Computed values

We ran r2SCAN on hexagonal SiC (space group P6_3mc, no. 186) (6H structure, tensile strain applied along [10-10], other strain components free to relax) and found that its transverse strain perpendicular to the loading direction and to [-12-10] at 1% tensile strain is -0.1 %, its transverse strain perpendicular to the loading direction and to [-12-10] at 2.5% tensile strain is -0.2 %, its transverse strain perpendicular to the loading direction and to [-12-10] at 5% tensile strain is -0.4 %, its transverse strain perpendicular to the loading direction and to [-12-10] at 7.5% tensile strain is -0.6 %, its transverse strain perpendicular to the loading direction and to [-12-10] at 10% tensile strain is -0.8 % and its transverse strain perpendicular to the loading direction and to [-12-10] at 12.5% tensile strain is -0.9 %. When the TaC(100)-supported Zn_6 cluster (bare support) (lowest in energy among the heaped or upright isomers) is calculated with r2SCAN+rVV10, the closest Zn···Zn contact within the cluster is 2.43 Å, the shortest distance to a surface C atom is 2.06 Å, the net Bader charge of the cluster is 0.55 e, the net Hirshfeld spin moment of the cluster is 0.0 Bohr magnetons and the cluster/support interaction energy with the isolated cluster kept at its adsorbed geometry (positive for attraction) is 6.26 eV. We ran HISS on a Ga-site vacancy close to the SiO2/GaN(1-100) interface (depth 4.3 Å in GaN from interface 2, 4 N nearest neighbours) (remark: one site in one model; the defect moves or rebonds away from this site; not converged with the cell's size; the same calculation in HSE06 missed its lab check) and found that its Hubbard U of the defect level, U_eff, with q = +3 as the middle charge state is 1.16 eV, its Hubbard U of the defect level, U_eff, with q = +2 as the middle charge state is -0.25 eV and its Hubbard U of the defect level, U_eff, with q = +1 as the middle charge state is -0.74 eV. When the reaction Hf-N + H2 → Hf-H + H-N of one molecule with one Hf-N bond in a-Hf2Si2O5N2 (at one 2.05 Å Hf–N bond picked for a low product, with the attacked Hf bonded to 3 N and 3 O, and the leaving N to 1 Si and 2 Hf at 116° and 130° to the bond) is calculated with r2SCAN on r2SCAN+rVV10 geometries (remark: not checked against measurements; a learned potential made the glass; the search is unsure in glasses with a metal), the ΔE(free molecule + empty glass → pre-reaction complex) is 0.48 eV. We ran HSE06 on r2SCAN geometries on an O atom (bonded to 1 In and 2 Ga at 1.84 to 2.26 Å) in In-Ga-Zn oxide (amorphous, 2:3:1 metal atomic ratio) (defect-free, melt-quenched sample 3) (remark: such values missed their lab check; a learned potential made the glass) and found that its ¹⁷O C_Q is 6.57 MHz. We ran r2SCAN+rVV10 on a free-standing (010) film of 6 cation layers cut from polar orthorhombic (Pca21) HfO2 (polar axis c, 2×1 cell, bare, doped with 1 Ti for Hf per 53 Å² cell, dopants in the middle layers) (remark: not checked against measurements) and found that its solution energy E_sol referenced to rutile-phase TiO2 and monoclinic HfO2 is 0.118 eV per Ti. When a SrTiO3-based perovskite alloy with 1 Ca on the Sr sublattice and 1 Zr on the Ti sublattice per 8 formula units (single SQS, zero stress, space group P1, pseudocubic axes with a ≤ b ≤ c) is calculated with LDA (remark: the same calculation in r2SCAN+rVV10 missed its lab check; the perovskite cell's tilts and polarity may come from its cation order; the cell is polar, so this may be a frozen ferroelectric's response; omits the quantum motion that keeps real SrTiO3 non-polar), the wavenumber of the soft transverse optical phonon polarised along a is 92 cm-1, the ω_soft (E ∥ b) is 52 cm-1, the ω_soft (E ∥ c) is 144 cm-1, the relative weight of the soft mode in the phonon part of the permittivity (E ∥ a) is 0.14, the soft-mode share of the b-axis lattice permittivity is 0.21 and the relative weight of the soft mode in the phonon part of the permittivity (E ∥ c) is 0.16. When the HF-mediated cleavage, with H3PO4, of the Si–N bond in the SiO_xN_y cluster Si(OSiH3)3–NHSiH3 in aqueous solution (with 3 extra water molecules treated explicitly, 1 mol L⁻¹ preassembled etchant, via an associative pathway) is calculated with ωB97M-V/C-PCM//B3LYP-D4 (remark: this method missed its lab check; ωB97M-V's Si-N barriers are far below those from measured etch rates), the activation free energy at 25 °C (largest rise from the reactants or any earlier minimum) is 71.1 kJ/mol and the lg(k/s⁻¹) per bond from Eyring theory at 25 °C and c(preassociated etchant) = 1 mol/L is 0.3. When N at a subsurface interstitial site of Si-terminated ZrSi2(021) (axes c < a < b, the most weakly bound atom of an adsorbed layer of 4.9 N atoms/nm² (3 per cell), with the others left on the surface, most stable site up to 2.58 Å deep) is calculated with r2SCAN+rVV10 on rescaled rev-vdW-DF2 geometries (remark: the same calculation in rev-vdW-DF2 missed its lab check on pure metals), the ΔE relative to on-surface N is 0.21 eV. We ran ωB97X-D3(BJ) on the reactant complex of the gas-phase reaction Ru(cyclo[CHCHCHCHN])(EtCp) + C6H5OH → Ru(OC6H5)(cyclo[CHCHCHCHN]) + EtCpH (singlet; second reactant: a molecular model of a phenolic hydroxyl; surface modeled: an oxidised carbon mask, or a resist; EtCpH: 1-ethylcyclopentadiene) and found that its H–C separation for the bond created by the reaction is 4.39 Å and its Mayer bond index of the H-C bond that the reaction creates is 0.00. When CH3N(CH3)CH2CHNCH3/NiAl(100) (Al-terminated) is calculated with detailed balance with unit sticking on rev-vdW-DF2 (remark: this method missed its lab check on binding energies), the log10(k_des/s⁻¹) at 200 °C is -15.4, the log10(k_des/s⁻¹) at 300 °C is -9.2 and the log10(k_des/s⁻¹) at 400 °C is -4.8. We ran HISS on an O vacancy with 2 Al in place of 2 Hf beside it near the interface of amorphous HfO2 on amorphous SiO2 (1.2 Å into the amorphous HfO2 from interface 1) (remark: one site in one model; shallow levels aren't counted; a nearby site is lower; a lower state of another sort isn't counted; includes a wider rearrangement of the stack) and found that its stable charge state at the VBM of amorphous HfO2 is 2 e and its q at E_F = E_CBM of amorphous HfO2 is -2 e. When a surface Cu atom (bonded to 9 Cu, and to Al of the adsorbate; level with the adsorbate-free surface's top heavy atom; Cu-Cu 2.47 to 2.57 Å, Cu-adsorbate Al 2.83 Å) beside the adsorbed product of the step AlMe3 → AlMe2* + Me* on bare Cu(111) slab (1.14 nm⁻² coverage) is calculated with r2SCAN on r2SCAN+rVV10 geometries (remark: the product may have lower forms), the atoms-in-molecules (AIM) charge on Cu in the ground state is 0.00 e and the Bader charge on core-ionised Cu, counting the hole's positive charge is 0.49 e. When gaseous Te(OMe) (name: methoxotellurium) is calculated with binary-encounter-Bethe (BEB) theory on Hartree-Fock orbitals with an ωB97M-V threshold (remark: this method missed its lab check), the maximum total EI cross section is 9.15 Å². We ran rev-vdW-DF2//r2SCAN+rVV10 on a neutral Y atom on Al's site in hydrogen-covered AlN(000-1) (3/4 of top-layer atoms capped by H, 1.00 nm² supercell) (remark: r2SCAN+rVV10 missed its lab check) and found that its segregation energy from the sixth atomic layer to the second atomic layer (negative if favourable) is -0.23 eV. We ran harmonic transition-state theory on optB88-vdW//rev-vdW-DF2 on the reaction AlH3(N(CH3)3)* → AlH2(N(CH3)3)* + H* on Al-terminated Al3Ta(110) precovered with 7.2 Cl per nm² (surface cell area 1.4 nm²) (remark: the same calculation in rev-vdW-DF2 missed its lab check on clean surfaces' barriers; the layer has a lower arrangement that the search missed; the surface itself rearranges; may include a further rebuilding of the surface; may be too fast, as any rise to the separated fragments isn't counted) and found that its base-10 logarithm of the reaction probability per incident gas molecule at 300 °C, if not blocked by the layer is 0.0. We ran binary-encounter-Bethe (BEB) theory on G0W0 levels//ωB97X-D3(BJ) on gaseous Mo(CO)5(py) (name: pentacarbonyl(pyridine)molybdenum) (remark: not checked against measurements) and found that its electron-impact total ionization cross section (TICS) at 8 eV is 0.378 Å², its electron-impact total ionization cross section (TICS) at 10 eV is 1.65 Å², its electron-impact total ionization cross section (TICS) at 12 eV is 3.03 Å², its electron-impact total ionization cross section (TICS) at 15 eV is 5.59 Å², its electron-impact total ionization cross section (TICS) at 20 eV is 12.4 Å² and its electron-impact total ionization cross section (TICS) at 30 eV is 22.9 Å². We ran rev-vdW-DF2//r2SCAN+rVV10 on the reaction HBr(g) → Br(surface) + 1/2 H2(g) on clean Ru(10-10) surface after uptake of 4.4 Br atoms/nm² (0.92 nm² surface cell) (remark: r2SCAN+rVV10 missed its lab check; r2SCAN+rVV10's magnetism here may be an artefact) and found that its coverage-averaged reaction energy, 0 → this coverage is -2.10 eV. We ran rev-vdW-DF2 on a single sodium adatom on the hydrogen-terminated (111) surface of silicon (one hydrogen atom per top-layer atom) (remark: the same calculation in r2SCAN+rVV10 missed its lab check on metal adatoms) and found that its ΔE_ads from the free atom (negative = exothermic) is -0.733 eV. When single-layer SnS-type PbGeTe2 with upper Ge/Te and lower Pb/Te atoms (relaxed from a polar initial structure) is calculated with LDA (remark: not checked against measurements), the energy of the valence band top measured from the vacuum level above is -4.798 eV and the conduction band edge with respect to the vacuum level above the slab is -3.855 eV. We ran PBE0-D3(BJ)//ωB97X-D3(BJ) on an intermediate complex in the ligand exchange WH2(O)Cl2 + BH3 → WH3(O)Cl + BH2Cl in the gas phase (S = 0, new bonds formed and old bonds not yet broken) (remark: not checked against measurements) and found that its 298 K enthalpy referenced to the isolated reactants is -101.6 kJ/mol. We ran binary-encounter-Bethe (BEB) theory on G0W0 levels//ωB97X-D3(BJ) on gaseous [LiI]2 (name: lithium iodide dimer) (remark: not checked against measurements) and found that its electron-impact total ionization cross section (TICS) at 10 eV is 0.344 Å², its electron-impact total ionization cross section (TICS) at 12 eV is 2.83 Å², its electron-impact total ionization cross section (TICS) at 15 eV is 6.26 Å², its electron-impact total ionization cross section (TICS) at 20 eV is 10.1 Å², its electron-impact total ionization cross section (TICS) at 30 eV is 14.1 Å² and its electron-impact total ionization cross section (TICS) at 50 eV is 15.5 Å². When the gas-phase reaction Al(CH3CH(CH3)O)(CH3)2 + Si(NH2)(OSiH3)3 → Al(NHSi(OSiH3)3)(CH3)2 + CH3CH(CH3)OH (second reactant: a molecular model of an amino group on oxide; surface modeled: silicon oxynitride) is calculated with ωB97X-D3(BJ) (remark: the pair has a much lower bound form, so the molecule may stay on the site instead; the new group bends back onto the metal, which a surface may not allow), the ΔS of reaction at 1 bar and 298 K is -42.3 J/(mol K) and the ΔZPVE from reactants to products is 2.2 kJ/mol. When a Si atom (bonded to 4 O, and to N of the surface) of intact adsorbed Si(OEt)4 on bare TiN(100) (coverage 0.86 per nm²) is calculated with r2SCAN ΔSCF on r2SCAN+rVV10 geometries (remark: its lab check passed, but had no case like this; the hole is probably overscreened in this small cell), the Si 2p3/2 binding energy (referenced to the Fermi level, calibrated to one measured line) is 103.15 eV. When a short-circuited capacitor of tetragonal P4mm PbTiO3(001) with Ru-terminated RuAl(001) electrodes (16 cation layers, TiO2 below, PbO above, CsCl-type RuAl lattice-matched to the film, abrupt interfaces, monodomain, polarization oriented toward the top interface, numbering from the bottom interface (P points away from it)) is calculated with r2SCAN+rVV10 (remark: not checked against measurements; the electrode is strained by up to 8.0%), the LDOS at E_F (cation plane 7) is 1.9e-06 per eV per cation, the LDOS at E_F (cation plane 8) is 2.7e-07 per eV per cation, the LDOS at E_F (cation plane 9) is 4.1e-06 per eV per cation, the LDOS at E_F (cation plane 10) is 6e-06 per eV per cation, the LDOS at E_F (cation plane 11) is 8.2e-05 per eV per cation and the LDOS at E_F (cation plane 12) is 0.00016 per eV per cation. When Sc_Ga-As_N in gallium nitride GaN (charge +2, spin 1, about Cs symmetry, nucleus: Ga with 4 N at 1.92 to 1.97 Å, 5.01 Å from the atom with the most spin, mean of 2 alike) is calculated with r2SCAN on HSE06 geometries, the nuclear quadrupole coupling constant (NQCC) of gallium-69 is 11.4 MHz and the Voronoi spin population of the atom is 0.005 electrons. We ran HSE06 on Li_Zn-Li_Zn in zinc oxide ZnO (charge -1, spin 1/2, about C1 symmetry, nucleus: Zn with 4 O at 1.94 to 1.99 Å, 1.99 Å from the atom with the most spin) and found that its quadrupole coupling constant of ⁶⁷Zn is 11.6 MHz, its η_EFG is 0.18, its Voronoi spin population of the atom is 0.007 electrons, its spin-up minus spin-down s occupation in the atom's PAW sphere is -0.005 electrons, its p-orbital spin population in the atom's PAW sphere is -0.007 electrons and its d-orbital spin population in the atom's PAW sphere is 0.019 electrons. We ran rev-vdW-DF2//r2SCAN+rVV10 on the reaction Zr-O-H* + InMe3 → Zr-O-InMe2* + CH4 (next cycle's ligand exchange; following O-H* + ZrCl4 → O-ZrCl3* + HCl and then O-ZrCl3* + H2O → O-ZrCl2(OH)* + HCl and then O-ZrCl2(OH)* + H2O → O-ZrCl(OH)2* + HCl and then O-ZrCl(OH)2* + H2O → O-Zr(OH)3* + HCl; the grafted Zr is bonded to one O and one OH of the surface) on OH-terminated α-cristobalite SiO2(101) with 4.9 OH nm⁻² as single silanols (1.63 nm² supercell) (remark: not checked against measurements) and found that its E(pre-reaction complex) − E(surface) − E(gas-phase reactant) is -0.75 eV. We ran HSE06 (relaxed in HSE06) on substitutional F on the O site in amorphous Ga-Zn-O (Ga:Zn = 5:1) (remark: a learned potential made the glass; not checked against measurements; the sites that gave a value needn't be typical) and found that its standard deviation across sites of the reaction energy ΔE for V_O (q = 0) + ½F2 → filled vacancy (q = +1) at E_F = E_CBM is 0.57 eV and its standard deviation across sites of the reaction energy ΔE for V_O (q = +2) + ½F2 → filled vacancy (q = +1) at E_F = E_CBM is 0.42 eV. We ran r2SCAN on diffusion of the Ir vacancy along the Σ5 (310)[001] symmetric tilt grain boundary in CsCl-type IrAl (remark: not checked against measurements) and found that its ΔE_seg (reference: same defect in bulk IrAl, negative = segregation favored) is 0.75 eV. When Mo(CH2CHCHCH2)3 adsorbed on Mo(110) precovered with 11.4 O per nm² (1.75 nm² cell) is calculated with rev-vdW-DF2 (remark: this method missed its lab check on clean surfaces; the layer has a lower arrangement that the search missed), the surface binding energy of the adsorbate, E_b (negative if bound) is -2.02 eV. We ran r2SCAN+rVV10 on wz-ZnO with a cation-site Cd concentration of 8.33% ((0001) film, biaxial strain ε = +1%, one quasi-random cation arrangement in a Zn44Cd4O48 cell) and found that its mean Bader charge on Zn atoms is 1.29 e, its mean Bader charge on Cd atoms is 1.21 e and its mean Bader charge on O atoms is -1.28 e.